DFT results

Within rev-vdW-DF2, the band of the bend of CH bonded to two C (the 4th highest in wavenumber of 9 such; 2 modes per cell) at the reacting site after the step OH* + aniline → NHPh* + H2O on hydroxylated monoclinic HfO2(-111) with terminal and bridging OH densities of 2.3 and 2.3 nm⁻² respectively (supercell cross-section 1.3 nm²) (remark: such values missed their lab check in r2SCAN+rVV10; the product may have lower forms) is found to have an ω_harm (intensity-weighted mean) of 1158 cm-1. Within DFT-PBEsol, the band of the twist of CH2 bonded to C and N (mixed with the wag of CH2 bonded to C and N; 4 modes per cell) at the reacting site after the step Hf(NEtMe)4 → Hf(NEtMe)3* + NEtMe* on clean Si(100)-p(2×2) with buckled dimers (supercell cross-section 1.2 nm²) (remark: the product may have lower forms) is found to have an ω_harm (intensity-weighted mean) of 1273 cm-1. A carbon atom occupying an aluminum lattice site adjacent to a carbon atom occupying an aluminum lattice site in corundum (Al2O3) (charge +2, Ci symmetry, local vibrational mode: the highest of 6, shared by the defect's C and C) was studied in PBEsol at r2SCAN's lattice (remark: its lab check passed, but had no case like this), where its harmonic vibrational frequency equals 1484 cm-1. Within r2SCAN+rVV10, the band of the bend of CH bonded to two C (mixed with the C-C stretch of CH bonded to two C; the highest in wavenumber of 7 such; one mode per cell) at the reacting site after the step O-H* + SiPh(OMe)3 → O-SiPh(OMe)2* + MeOH on low-cristobalite SiO2(101) (single-silanol coverage: 4.9 nm⁻²) (supercell cross-section 1.6 nm²) (remark: such values missed their lab check in r2SCAN+rVV10; the product may have lower forms) is found to have a harmonic frequency of 1458 cm-1. The band of the rock of CH3 bonded to N (the 2nd highest in wavenumber of 3 such; 3 modes per cell) at the reacting site after the step Ge-H* + Hf(NMe2)4 → Ge-Hf(NMe2)3* + HNMe2 on H/Ge(100)-(2×1) at 1 ML coverage (one H on each dimerized Ge) (supercell cross-section 1.3 nm²) was studied in r2SCAN+rVV10 (remark: the product may have lower forms), where its ω_harm (intensity-weighted mean) equals 1148 cm-1 and its vibrational wavenumber in the harmonic approximation with hydrogen exchanged for deuterium equals 923 cm-1. Within rev-vdW-DF2, the band of the antisymmetric N-C stretch of CH3 bonded to N (mixed with the skeletal bend at Si bonded to two C and two N; one mode per cell) at the reacting site after the step N-H* + SiMe2(NMe2)2 → N-SiMe2(NMe2)* + HNMe2 on β-Si3N4(0001) with 6.0 NH2 and 6.0 NH per nm² (1.5 nm² cell) (remark: such values missed their lab check in r2SCAN+rVV10; the product may have lower forms) is found to have a harmonic frequency of 1161 cm-1. Within HSE06 at r2SCAN's lattice, a nitrogen atom occupying a carbon lattice site adjacent to a magnesium atom occupying a silicon lattice site in 4H-SiC (4H polytype, charge -1, Cs symmetry, local vibrational mode: the highest of 2, in a phonon gap) (remark: its lab check passed, but had no case like this) is found to have a harmonic vibrational frequency of 725 cm-1.